First-principles data

r2SCAN run on an interstitial O2 molecule in amorphous InGaZnO4 (cooled at 270 K/ps), charge -1, as a superoxide ion, with O bonded to Ga at 2.20 Å, In at 2.46 Å, and O bonded to In at 2.26 Å (remark: a learned potential made the glass) finished: O–O bond length = 1.320 Å, harmonic frequency of the defect's highest localized mode with the host clamped = 1194 cm-1, mean Bader atomic charge Q_B of the specified O atoms = -0.40 e
r2SCAN run on molecule of O₂ occupying an interstice in an amorphous oxide of In and Zn in the atomic ratio 5:1, charge -1, as a superoxide ion, with O bonded to In at 2.31 Å, In at 2.39 Å, and O bonded to In at 2.35 Å (remark: a learned potential made the glass; in a larger cell the conduction band may take its electrons) finished: O–O bond length = 1.318 Å, harmonic frequency of the defect's highest localized mode with the host clamped = 1182 cm-1, mean Bader atomic charge Q_B of the specified O atoms = -0.39 e